Calculated properties

Task: estimate the PBEsol with a finer k-mesh on r²SCAN+rVV10 geometries result for a polar Pca2_1 Hf0.5Zr0.5O2(111) slab between the (0001) faces of two ruthenium electrodes shorted together (6 cation planes thick, ordered alloy, hcp Ru strained to fit the film, abrupt single-domain model, polarization counted from cubic fluorite, with 1 O added for each outermost cation at its top interface, polarized away from the top interface) (remark: not checked against measurements; includes any change in the interface's reconstruction).
Answer: O insertion energy at the stoichiometric interface (μO from O2 at 0 K, no correction applied) -2.23 eV per O added

Task: estimate the RPBE on r²SCAN+rVV10 geometries result for a polar Pca2_1 Hf0.5Zr0.5O2(001) slab between the (110) faces of two molybdenum electrodes shorted together (8 cation layers, chemically ordered alloy, body-centered cubic Mo strained into lattice match with the film, sharp-interface monodomain model, P relative to Fm-3m fluorite, top-interface O excess of 1/6 per terminating cation, polarized from bottom to top) (remark: not checked against measurements; includes any change in the interface's reconstruction).
Answer: O insertion energy at the stoichiometric interface (μO from O2 at 0 K, no correction applied) -3.65 eV per O added